Calculated properties

crystal; space group; system; observed; theory; remark; result
Rh4Ni3Ge; I4/mmm; -; -; r2SCAN; doubtful; "Hill shear modulus 72.05 GPa; Hill-averaged Young's modulus 195.1 GPa; c11 296.9 GPa; c12 158.3 GPa; c13 211.0 GPa; c33 253.4 GPa"
LaPt4CuAlGa; P2/m; -; -; PET-OMat-S (machine-learned potential); -; B0 129 GPa
Pb8Se5S; C2/m; -; -; r2SCAN; -; ΔEf -0.44 eV/atom
Hf6Zn7; R-3m; (10-11) slab, 13.3-Å-thick slab; -; r2SCAN+rVV10; -; computed band gap 0.00 eV
Mg3Pd5AuZn3; Imm2; -; -; optB88-vdW; doubtful: it includes the strain energy of another functional's geometry; ΔE_mix vs. I4/mmm MgPd2Zn and I4/mmm MgAu2Zn 2.369 meV atom⁻¹
monoclinic ZnMoO4; -; Ge at the O position (2-fold site), 12.5% Ge substitution; -; PBEsol+DMFT; -; "maximum long-time d-shell magnetic moment in the paramagnetic phase 1.802 Bohr magnetons; instantaneous d-shell moment (maximum over sites) 2.218 Bohr magnetons"
Cd4Zn2Se3STe2; Cm; -; -; HSE06; doubtful: it includes the strain energy of another functional's geometry; ΔE_mix vs. P3m1 Cd2ZnS2Te and P3m1 Cd2ZnSe2Te 8.084 meV atom⁻¹
Sr12Ag2MgIn; Cmmm; -; -; r2SCAN; -; V/N 44.0 A^3/atom
Ba2AuZn3; Fmmm; Cd at the Au position, 1 of 4 replaced; -; PBEsol+D3(BJ); -; density of electronic states g(E) within roughly 0.4 eV on either side of the Fermi level 0.738 states/eV per atom
Cd2Hg2STe3; R3m; (11-20) surface, 11.2 Å film; -; HSE06; -; computed band gap 1.33 eV
Hf3Pd2In3; P-62m; (10-10) slab, 6.4-Å-thick slab; -; PBEsol+DMFT; -; "maximum long-time d-shell magnetic moment in the paramagnetic phase 0.010 Bohr magnetons; instantaneous d-shell moment (maximum over sites) 0.815 Bohr magnetons; quasiparticle mass renormalisation 1.004"
Ca2Au3Zn6; P31m; -; -; r2SCAN+SOC; -; density of electronic states g(E) within roughly 0.4 eV on either side of the Fermi level 0.383 states/eV per atom
Ba2Pd6AlSb; R-3m; -; -; optB88-vdW; -; density of electronic states g(E) within roughly 0.2 eV on either side of the Fermi level 0.378 states/eV per atom
MgHf2Ir3; P4/mmm; (101) slab, 9.0-Å-thick slab; -; WC; -; density of electronic states g(E) within roughly 0.2 eV on either side of the Fermi level 0.512 states/eV per atom
Y5AuSe4; I4/m; -; -; SevenNet-l3i5 (machine-learned potential); -; B0 59 GPa
SnGe2N4; I-42d; neutral Sn-on-Ge antisite, pure-element reservoirs, 28-atom supercell; -; MACE-MPA-0 (machine-learned potential); -; energy of formation 0.85 eV
Ti3SiGe2; P6_3/mmc; Nb at the Ti position (next to 6 Ge), 1 of 18 replaced; -; HISS; -; density of electronic states g(E) within roughly 0.4 eV on either side of the Fermi level 0.240 states/eV per atom
Mo2SSeTe2; -; 2D form; -; r2SCAN; -; "computed maximum gap around the Fermi energy 1.332 eV; computed electronic gap between occupied and empty levels 1.332 eV"
In2AlNP2; Imm2; (010) surface, 7.9 Å film; -; PBEsol; doubtful: the gap is so narrow that the bands may be crossed or inverted; computed minimum direct band gap 0.129 eV
GaAlGe; -; (110)-cut slab, approximately 11 Å thick, indexed in the unit cell of the ordered structure; -; MS0; -; workfunction 4.34 eV
ZnSe; R3m; -; ZnSe (zincblende, F-43m): formation enthalpy -163.2 kJ/mol (300 K); r2SCAN+SOC; doubtful: it includes the strain energy of another functional's geometry; ΔEf -0.84 eV/atom
TiSn2Pt2Se10; C2/m; 2D form, 1L; -; MACE-MPA-0 (machine-learned potential); doubtful: it includes the strain energy of another functional's geometry; ΔEf -0.49 eV/atom
Zr6AuSn2; P31m; -; -; r2SCAN+SOC; -; density of electronic states g(E) within roughly 0.4 eV on either side of the Fermi level 0.892 states/eV per atom
Sc2PtPd; -; (110)-cut slab, thickness ~9 Å, Li replacing the outermost Pd atoms; -; PBEsol; -; workfunction 3.64 eV
Y3As2Bi; P-3m1; (10-10) slab, 3.6-Å-thick slab; -; WC; -; density of electronic states g(E) within roughly 0.2 eV on either side of the Fermi level 0.205 states/eV per atom
Ba2PN3; Cmcm; (110) surface, 16.4 Å film; -; SCAN; -; computed band gap 1.04 eV
In2Al5GaP6Sb2; Cm; -; -; PBEsol; -; V/N 23.7 A^3/atom
TiV5; Cmmm; (100) surface, 4.3 Å film; -; optB88-vdW; doubtful: it includes the strain energy of another functional's geometry; E_surf 2.48 J/m²
Al2B5N7; R3m; Zn substituting for B (site 2 of 5), 20% Zn; -; r2SCAN; doubtful: the moment doesn't fit the electron count, so bands are partly filled on this k-mesh; "net spin magnetization integrated over the cell 0.721 Bohr magnetons; maximum spin magnetic moment on a single atom 0.454 Bohr magnetons"
KHS; R3m; -; -; HSE06; -; V/N 23.8 A^3/atom
MgHf5Ir6; Immm; (001) slab, 19.6-Å-thick slab; -; PBEsol; -; workfunction 4.49 eV
Sc4Co2Au; -; (0001)-cut slab, thickness: approx. 14 Å, indexing: ordered cell, substitution: Zr for outermost Sc; -; LDA; -; density of electronic states g(E) within roughly 0.2 eV on either side of the Fermi level 0.687 states/eV per atom